Simulation summary

- bare (10-10) β-Si3N4, Cl atom (bonded to Si) of intact adsorbed SiH2Cl2, areal coverage of 0.76 per square nanometer: HSE06 ΔSCF on r2SCAN+rVV10 geometries (remark: not checked against measurements; at best metastable, as a reacted form is lower) Cl 2p3/2 binding energy shift relative to Cl bonded to Si in gas-phase SiH2Cl2 -0.12 eV
- Mn substituting for Ru at the Σ7 (321)[-111] symmetric tilt grain boundary in CsCl-type RuAl, 3.0 solute atoms per nm²: PBEsol + Landauer transport (remark: the same calculation in r2SCAN missed its lab check on pure metals' clean boundaries; what a magnetic solute adds depends strongly on the functional; may not be converged) ΔγGB (specific resistance change from the clean GB) 0.24 fΩ m², resistance-area product 1.31 fΩ m², 1 − T̄ (T̄ = mean electron transmission probability) 64.1 %, areal Landauer conductance 0.4913 ×10¹⁵ S/m²
- monoclinic InGaZnO4 [P2/m], pair made of an indium vacancy and gallium on the zinc site, ordered cation arrangement, at the In site with 6 O nearest neighbours, mean distance 2.19 Å, net magnetization 2 μB in charge state 0 and 1 μB in charge state -1: HISS (remark: one charge is never the lowest (negative U); the same atoms are lower as another defect; such values missed their lab check) FWHM at 0 K of the luminescence from electron capture by a centre of charge 0 0.54 eV
- hexagonal Ti5Si3 [P6_3/mcm], vacancy-assisted iron migration, substitutional on the Ti site, paired with V_Ti: r²SCAN (remark: not checked against measurements) Eb(solute–vacancy), with Eb > 0 for attraction 0.03 eV
- gas-phase Cu(Me-amd) + O -> Cu(CH3NC(CH3)NCH2) + OH, Me-amd: N,N'-dimethylacetamidinate: PW6B95-D3(BJ)//ωB97X-D3(BJ) (remark: the same calculation in ωB97M-V missed its lab check on activation energies; the saddle lies below the separated products) activation enthalpy at 298 K relative to the separated reactants on the triplet surface -173.5 kJ mol⁻¹
- dissociation of adsorbed CHCCHCC into adsorbed CHCC and CHC on mixed Al/Ir-terminated IrAl(110) precovered with 15.6 aluminum atoms per nm², supercell area of 1.02 nm²: rev-vdW-DF2 (remark: this method missed its lab check on clean surfaces' barriers; the barrier may be too high, as the path starts above the reactants' lowest state; the surface itself rearranges) transition-state energy relative to that on the clean surface, both referenced to the gas phase -0.25 eV
- orthorhombic IrSi [Pnma], helium diffusing interstitially, path through substitutional He formed by Si kick-out, along the minimum-D direction [001]: r2SCAN+rVV10 + harmonic transition-state theory on rescaled r2SCAN geometries and vibrations (remark: not checked against measurements; the barrier within one plane is at rougher settings; one hop wasn't confirmed by a DFT saddle, so a barrier may be higher; most of the impurity would be trapped at vacancies, so a measured diffusivity would be lower) log₁₀[D(100 °C)/(m² s⁻¹)] -27.1, log₁₀[D(400 °C)/(m² s⁻¹)] -17.3, log₁₀[D(800 °C)/(m² s⁻¹)] -12.8, effective activation energy of diffusivity, −kB d(ln D)/d(1/T), at 400 °C 1.63 eV, log10 D0 (D0 in m²/s, T = 400 °C) -5.1
- non-crystalline ZrO2 layer over a non-crystalline Al2O3 underlayer, O vacancy (charge 0; 1.9 Å into the amorphous ZrO2 from the interface; nearest its centre are Zr at 2.0 Å, Zr at 2.1 Å and Zr at 2.2 Å) in a stack: PBEsol on HSE06 geometries (remark: atoms' shifts narrowly missed their lab check; one small model of the interface) defect-induced initial-state O 1s core-level shift for one atom 2.8 Å from the defect center 0.25 eV, defect-induced initial-state O 1s core-level shift for one atom 2.9 Å from the defect center 0.01 eV, defect-induced ΔEB(O 1s) (initial state, averaged over 2 atoms 3.0 Å from the defect center) 0.06 eV, defect-induced initial-state O 1s core-level shift for one atom 3.1 Å from the defect center -0.01 eV, defect-induced initial-state O 1s core-level shift for one atom 3.3 Å from the defect center -0.02 eV, defect-induced initial-state Zr 3d core-level shift for one atom 3.5 Å from the defect center -0.05 eV
- bare TiO2-terminated tetragonal SrTiO3(001) after adsorption of 7.4 HF per nm², removal of one surface atom as SrF2(g), 1.21 nm² supercell: HSE06//r2SCAN+rVV10 (remark: not checked against measurements; a rebuilt layer, which a real surface needn't reach; an upper bound) ΔE_rem (minimum over sites found, any ligands supplied by the surface) 4.50 eV
- amorphous Ga-Zn-O with Ga:Zn = 1:5, O atom (bonded to 1 Ga and 2 Zn; 2.86 Å from the defect) at an O vacancy holding two H (charge +2; as one H on metal and a hydroxyl; the missing O was bonded to 4 Zn; nearest metals Zn at 1.9 Å, Zn at 1.9 Å, Zn at 2.3 Å, Zn at 2.9 Å and Zn at 3.1 Å): r²SCAN (remark: such values missed their lab check; a learned potential made the glass) ¹⁷O NMR quadrupolar coupling parameter C_Q 3.78 MHz, electric field gradient asymmetry parameter 0.75
- amorphous HfO2 bearing 6.7 fluorine atoms per square nanometer, surface Hf atom (bonded to 3 O and 4 F, and to N of the adsorbate; 2.6 Å below the adsorbate-free surface's top heavy atom) beside intact adsorbed SiMe2(NMe2)2, areal coverage of 0.84 per square nanometer: r2SCAN+rVV10 (remark: one small patch, and a learned potential made the glass; the surface is metastable, as it has a lower form) minimum Hf–O bond length 2.02 Å, longest Hf–O bond 2.03 Å, minimum Hf–F bond length 2.23 Å, longest Hf–F bond 2.33 Å, surface–adsorbate Hf–N bond length 2.58 Å
- the gas-phase oxidative addition IrCp + NH3 → IrH(NH2)Cp: PW6B95-D3(BJ)//ωB97X-D3(BJ) (remark: the same calculation in ωB97M-V missed its lab check on transition metals' reaction enthalpies; strong spin-orbit coupling is left out) reaction enthalpy ΔHr (298 K) -292.4 kJ mol⁻¹
- B4 ZnO, antimony-on-zinc substitution, spin state with total moment 0 μB for defect charge +3 and 1 μB for defect charge +2, metastable form of the defect at charge +2: HISS + one-dimensional multiphonon theory with HSE06 coupling (remark: one charge is never the lowest (negative U); from an extrapolated curve; near or past the s-wave limit, so it only shows fast capture; such values missed their lab check badly, and real capture can be far faster) direct non-radiative multiphonon capture cross-section for electrons at 300 K, defect initially in charge state +3 2.2e-11 cm²
- amorphous In-Ga-Zn-O (In:Ga:Zn = 3:1:1), O atom (bonded to 4 In; 2.75 Å from the defect) at an O vacancy with one H 3.9 Å away (charge +1; as H on metal; the missing O was bonded to 1 In and 3 Zn; the metals nearest to the vacant site are Zn at 2.0 Å, Zn at 2.1 Å, Zn at 2.4 Å, In at 2.5 Å and In at 3.0 Å): LAK on r2SCAN geometries (remark: such values missed their lab check; a learned potential made the glass; the sign means little, as η is near 1) ¹⁷O NMR quadrupolar coupling parameter C_Q 1.30 MHz
- Li_i in amorphous Cu50Zr50, largest-void insertion with ionic relaxation, mean of the per-site values: r²SCAN (remark: a learned potential made the glass) Bader effective charge of Li at its stable site, positive for electron loss 0.80 e, V_Bader(Li) at the energy minimum 3.0 Å^3, local moment on the Li atom at its resting site 0 μ_B, distance from Li to its nearest neighbor at rest 2.33 Å
- gaseous GeClI, name: chloroiodogermylene: binary-encounter-Bethe (BEB) theory on G0W0 levels//ωB97X-D3(BJ) (remark: not checked against measurements) electron-impact ionisation rate coefficient for Maxwellian electrons at kT = 2 eV 6.1e-16 m³/s, electron-impact ionisation rate coefficient for Maxwellian electrons at kT = 3 eV 4.5e-15 m³/s, electron-impact ionisation rate coefficient for Maxwellian electrons at kT = 5 eV 2.6e-14 m³/s, electron-impact ionisation rate coefficient for Maxwellian electrons at kT = 10 eV 1.1e-13 m³/s
- wurtzite GaN [P63mc], interstitial W, charge +2, spin 1, about Cs symmetry, nucleus: Ga with 4 N at 1.89 to 2.05 Å and 1 Ga at 2.62 Å, 3.25 Å from the atom with the most spin, mean of 2 alike: r2SCAN on HSE06 geometries (remark: the isotropic part lacks core polarization; in a test radical the isotropic part was over 25% off the all-electron value) isotropic hf interaction constant a of ⁶⁹Ga 38.2 MHz, b(⁶⁹Ga) (axial hf term, A∥ = a + 2b) 1.65 MHz
- Pca2₁ HfO2 with Mg on 6.25% and Ta on 12.5% of the cation sites, no applied stress, Hf26Ta4Mg2O64 quasirandom supercell (one configuration), homogeneous reversal via polar-spacer layer interchange: r²SCAN (remark: not checked against measurements) ferroelectric switching barrier 37.8 meV per formula unit, end-point energy difference of the switching path (final minus initial) at fixed dopant arrangement 1.5 meV per formula unit, switched charge density along c divided by two (Ps) 50.5 μC/cm2
- out-diffusion of sulfur at the (0001) face of titanium, 1.9 sulfur atoms per square nanometer, reaching the best surface site from the best buried site no deeper than 2.15 Å: r2SCAN+rVV10 + harmonic transition-state theory on rescaled rev-vdW-DF2 geometries and vibrations (remark: not checked against measurements; magnetic, but relaxed without spin; a whole plane shifted sideways, so it may depend on the slab's size; rough, as the saddle is mainly a motion of other atoms) log₁₀(k/s⁻¹) at 200 °C 10.5, log₁₀(k/s⁻¹) at 300 °C 10.9, log₁₀(k/s⁻¹) at 400 °C 11.2
- amorphous In-Ga-Zn oxide (In:Ga:Zn = 1:3:2), O atom (neighbours Ga at 1.84 Å (which has 4 O), Ga at 1.90 Å (5 O), In at 2.11 Å (5 O); 2.9 Å from the defect) at an O vacancy (charge +2; the missing O was bonded to 2 Ga and 1 Zn; nearest metals Ga at 1.9 Å, Zn at 2.6 Å, Ga at 2.6 Å, Ga at 3.3 Å and Zn at 3.4 Å), 1 eV broadening, energy scale calibrated to ZnO's measured peak: LAK with a full core hole on r2SCAN geometries (remark: such values missed their lab check; a learned potential made the glass) position of the 5th of 5 absorption peaks at the O K edge 544.7 eV
- the aqueous half-reaction [WOF4(H2O)]⁻ + e⁻ ⇌ [WF4(OH)2]²⁻: ωB97M-V/SMD//B3LYP-D4 with 12 explicit outer waters (remark: the method's mean absolute error on like measurements is 0.19 V) standard reduction potential vs. SHE -1.06 V
- amorphous Ga2O3, Ga atom (bonded to 4 O; 3.62 Å from the defect) at an O vacancy (charge 0; the missing O was bonded to 3 Ga; nearest metals Ga at 1.4 Å, Ga at 1.7 Å, Ga at 2.3 Å, Ga at 3.0 Å and Ga at 3.6 Å): r²SCAN (remark: not checked against measurements; a learned potential made the glass; with the core hole its sign may differ) initial-state ΔBE(Ga 1s) vs. the Ga mean in the defect-free film 0.03 eV, initial-state Ga 1s core-level shift (CLS) from the same atom's binding energy in the pristine structure -0.19 eV
- wurtzite AlN, palladium-on-aluminum substitution, charge 0, spin 3/2, about C3v symmetry, nucleus: Pd with 4 N at 2.08 to 2.10 Å, part of the defect and with the most spin: HSE (remark: transition-metal guests' couplings missed their lab check; the orbital term is left out, and may be large) Pd-105 anisotropic hf coupling b (A_parallel = a_iso + 2b) 1.48 MHz
- amorphous In-Ga-O with In:Ga = 2:1, O atom (bonded to 3 In and 1 Ga at 2.10 to 2.22 Å), quenched structure 5, no defects: r²SCAN (remark: such values missed their lab check; a learned potential made the glass) ¹⁷O NMR quadrupolar coupling parameter C_Q -2.29 MHz, electric field gradient asymmetry parameter 0.80